Crystal, Space group, Case, Functional, Remark, Result
LaNiN, P42/mmc, -, r2SCAN, -, density of states within about 0.4 eV of the Fermi energy 0.474 states/eV per atom
1T-PdSe2, P-3m1, "sheet, 1 layer", LDA, -, IP 5.64 eV
K2BaCd2Te4, C2/m, -, PBEsol+D3(BJ), doubtful: it includes the strain energy of another functional's geometry, formation enthalpy -0.93 eV per atom
TiFePt2, I4/mmm, -, PBEsol, -, lowest optical-branch frequency at the BZ center (negative for an imaginary mode) 106.3 cm^-1